B3LYP gives TiAu₂ in I4/mmm, tetragonal a Ti spin moment of 0.92 μB.